DFT results

compound; system; theory; remark; result
wurtzite aluminum nitride; vacancy–Zn defect pair (VN–ZnAl), charge +1, spin 1/2, about Cs symmetry, nucleus: Al with 3 N at 1.82 to 1.83 Å, 3.53 Å from the atom with the most spin; HSE06; -; "quadrupole coupling eQVzz/h of ²⁷Al 28.3 MHz; field-gradient asymmetry η 0.05; net spin on the atom (in its Voronoi cell) 0.113 electrons; net p spin on the atom (in its PAW sphere) 0.010 electrons; net d spin on the atom (in its PAW sphere) 0.005 electrons"
corundum (alumina); Ge–Ge defect pair (GeAl–GeAl), charge +1, spin 1/2, about C3 symmetry, nucleus: Al with 6 O at 1.83 to 2.00 Å, 3.4 Å from the atom with the most spin, mean of 3 alike; DD-PBE0 on HSE06 geometries; "this charge is never the stable one; the sign means little, as η is near 1"; quadrupole coupling eQVzz/h of ²⁷Al -3.01 MHz